| Compound | System | Functional | Remark | Segregation energy from substitutional solution in bulk ruthenium (negative when the solute is bound) [eV] |
|---|---|---|---|---|
| Mo at the (20$\bar{2}$1)[1$\bar{2}$10] symmetric tilt grain boundary of hcp Ru | substituting for Ru 3.5 Å from the boundary plane, one solute atom per 0.72 nm² | r2SCAN meta-GGA | this method missed its lab check | -0.05 |